With r2SCAN, we obtain for a neutral Ge vacancy in Ti2Ge2N (P63/mmc) a change in total cell magnetization due to one vacancy of 0.00 μ_B.
Calculations on a neutral S vacancy in Ba4LaAsS4 (I4/m) with r2SCAN+rVV10 yield a change in total cell magnetization due to one vacancy of 1.01 μ_B.
Calculations on a neutral vacant cadmium site (VCd) in Cs2Cd2O3 (P21/m) with r2SCAN yield a change in total cell magnetization due to one vacancy of 1.99 μ_B.
With r2SCAN, we obtain for a neutral O vacancy in NaLiBe3O4 (C2/m) a change in total cell magnetization due to one vacancy of 0.00 μ_B.